Crystal	Case	Method	Remark	Lower limit of log_10[R_uptake(Ru(0001))/R_uptake(SiOCH)] at 150 °C	Upper limit of log10(R_Ru(0001)/R_SiOCH) for uptake at 150 °C
clean Ru(0001) vs. SiOCH modelled as methylated a-SiO2 with 2.8 Si-CH3/nm² and 1.4 OH/nm²	initial uptake of bis(ethylcyclopentadienyl)ruthenium after the inhibitor butylamine (100 Pa; a full layer wherever it stays), precursor pressure of 10 Pa	transition-state theory on r²SCAN+rVV10 (no better than guessing on published processes)	this method missed its lab check on sticking probabilities; first steps on ideal surfaces, not a film's selectivity; one patch of a glass that a learned potential made; the limits are for a further step that takes 1 s or no time; the slab may have a lower form; this approach missed its lab check on selectivity; uptake on Ru(0001) is rough; uptake on SiOCH may be too high	14.5	18.4